pyrite-type N₂Pt, Sb_{Pt}, 1 in 16 / r2SCAN / a-axis lattice constant: 4.847 Å / average distance from the impurity site to the 6 nearest atoms: 2.146 Å / volume change per atom: 1.659 %